the gas-phase reaction In(iPr-amd) → In + iPr-amd, iPr-amd: N,N'-diisopropylacetamidinato
functional: ωB97M-V//PBE0-D3(BJ)
remark: not checked against measurements; spin-orbit coupling is treated only roughly
bond dissociation enthalpy at 298 K: 316.1 kJ/mol
Gibbs energy of reaction at 298 K and 1 bar: 277 kJ/mol
Gibbs energy of reaction at 500 K and 1 bar: 249 kJ/mol
Gibbs energy of reaction at 700 K and 1 bar: 221 kJ/mol

3C-silicon carbide [F4̄3m, #216], carbon-site magnesium (MgC), q = +4, Mg relaxed off-site to a vacancy–interstitial-like geometry, no electron–phonon scattering, defect density 1e20 cm⁻³
functional: PBEsol (partly with r²SCAN force constants) + T-matrix and Boltzmann transport
remark: the same calculation in r2SCAN missed its lab check on dopants that give free carriers; the defect's scattering is probably a little low; may not be converged in the phonon mesh; from a small supercell, whose images affect the defect strongly
lattice thermal conductivity at 300 K (free paths limited by boundaries to 20 nm): 25.8 W/(m K)
lattice thermal conductivity at 300 K (free paths limited by boundaries to 100 nm): 49.9 W/(m K)
lattice thermal conductivity at 300 K (free paths limited by boundaries to 1000 nm): 75.9 W/(m K)

the gas-phase ion-pair formation e⁻ + MoCp(NO) → MoCp⁺ + NO⁻ + e⁻
functional: B2GP-PLYP-D3(BJ)//ωB97X-D3(BJ)
remark: not checked against measurements; a ground state's spin is unsure
thermochemical threshold energy at 0 K: 8.82 eV

dissociation of an isolated OsCl₃ molecule into OsCl₂ and Cl⁻ upon capture of a free electron
functional: B2GP-PLYP-D3(BJ)//ωB97X-D3(BJ)
remark: not checked against measurements
thermochemical threshold energy at 0 K: -0.39 eV

amorphous Si₃N₄ with 4.3 NH₂ and 4.3 NH per 100 Å² of surface, HfCl4 adsorbed on a full inhibitor layer of dichlorodimethylsilane (bound by SiMe2Cl2 + H* → SiC2H6Cl* + HCl; 2.6 per nm²), less one molecule per cell,, A = 1.16 nm², P = 10 Pa
functional: transition-state theory on ωB97M-V//r²SCAN+rVV10
remark: not checked against measurements; one patch of a glass that a learned potential made; the slab has a lower form; with estimated vibrations
log10 of the equilibrium fractional coverage by the intact molecule, ignoring reactions (250 °C): 0.0

ZrF₄ bulk [C2/c], etch reaction ZrF4(s) + HNMe2(g) → ZrF3(NMe2)(g) + HF(g)
functional: HSE06-D3(BJ)//r²SCAN+rVV10
remark: only r2SCAN+rVV10 has a lab check's verdict
overall reaction energy per atom removed: 3.35 eV

gas-phase dissociative electron attachment e⁻ + YEtCl2 → YEtCl⁻ + Cl
functional: CCSD(T)//ωB97X-D3(BJ)
remark: not checked against measurements
thermochemical threshold energy at 0 K: 4.16 eV

the reaction WOI4* → WOI3* + I* on Si-terminated tetragonal WSi2(112)
functional: RPBE//rev-vdW-DF2
remark: the surface itself rearranges
activation barrier from the adsorbed reactant: 0.17 eV
energy of the transition state relative to the gas-phase reactant: -1.71 eV

freestanding 2H-phase WSe₂ monolayer with one W atom replaced by Re under 2% in-plane biaxial tension
functional: rev-vdW-DF2
most stable charge with Fermi level in mid gap: 1 e

low-density amorphous InGaZnO₄ (5.24 g/cm³), O atom (bonded to 2 Ga and 1 Zn; 2.78 Å from the defect) at an O vacancy (charge +2; the missing O was bonded to 2 Ga and 1 Zn; nearest metals Ga at 2.3 Å, Ga at 2.8 Å, Zn at 3.4 Å and In at 4.0 Å)
functional: LAK on r²SCAN geometries
remark: such values missed their lab check; a learned potential made the glass
quadrupole coupling C_Q of ¹⁷O: -4.59 MHz

P21/c HfO₂ with 6.25% Y on the cation sublattice, 1.56% compensating vacancies on the O sublattice and sequential dopant filling of adjacent (010) cation planes (indexed in the polar cell), fully relaxed Hf₃₀Y₂O₆₃ supercell
functional: r²SCAN+rVV10
monoclinic angle: 99.2 degrees
volume per cation site: 34.62 Å³

elementary step AlF₂* + * → AlF* + F* on Mo(321)
functional: rev-vdW-DF2
Al-F distance in the transition state (breaking bond): 2.27 Å
magnitude of the transition state's imaginary frequency (rigid slab): 101 cm-1
net Bader charge on the adsorbate in the transition state: -0.29 e
zero-point correction to the forward barrier: -0.02 eV

layered hexagonal (held flat) Al0.67Sc0.33N with Lu on 2.08% of the cation sites, stress-free, one quasi-random Al31Sc16LuN48 cell
functional: r²SCAN+rVV10
remark: not checked against measurements
energy relative to the wurtzite phase: 72.8 meV per formula unit

Sc-doped GaN in the planar-constrained layered hexagonal phase (16.7% overall cation substitution, dopants only in every other (0001) plane), fully relaxed Ga₄₀Sc₈N₄₈ supercell
functional: DFT-LDA
lattice constant a: 3.358 Å
lattice constant c: 4.543 Å

monoclinic P21/c Hf₀.₅Zr₀.₅O₂ doped with 6.25% Ti on the cation sites, εxx = εyy = +3% referred to the polar phase's (111) plane, this phase's own lowest-energy orientation, one SQS realization, Hf₁₅Zr₁₅Ti₂O₆₄
functional: r²SCAN+rVV10
mean Born effective charge of Ti: 5.15 e
mean Born effective charge of Hf: 5.23 e
mean Born effective charge of Zr: 5.29 e
mean Born effective charge of O: -2.63 e

gas-phase reaction IrF6 + H2 → IrHF5 + HF
functional: ωB97M(2)//PBE0-D3(BJ)
remark: not checked against measurements
reaction enthalpy at 298 K: -18.4 kJ/mol